Calculated properties

[PBEsol ΔSCF on r2SCAN+rVV10 geometries] amorphous HfO2 with 6.7 F per nm², surface O atom (bonded to 3 Hf, and to Cl of the adsorbate; 2.6 Å below the adsorbate-free surface's top heavy atom) beside intact adsorbed ClF3, coverage 0.84 per nm² (remark: its lab check passed, but had no case like this; one small patch, and a learned potential made the glass; the surface is metastable, as it has a lower form; partly dissociated, with a bond stretched by over 18%; at best metastable, as a reacted form is lower): core-level O 1s binding energy (from the vacuum level of the adsorbate-free surface, calibrated to one measured line) = 536.62 eV, core-level O 1s binding-energy shift (relative to the substrate's own line) = 0.84 eV